DFT results

r²SCAN run on CaFe2P2 (I4/mmm) (remark: In frozen waves, with the same functional and other k-points, the mode nearest to the one at 183 cm⁻¹ lies at 165, so that frequency is doubtful) finished: wavenumber shift per unit pressure of the highest-lying mode = 6.7 cm-1/GPa, mode Grüneisen parameter γ of the highest optical phonon = 0.93, lowest Grüneisen parameter among modes from 50 cm-1 upward = 0.37, elastic bulk modulus = 51 GPa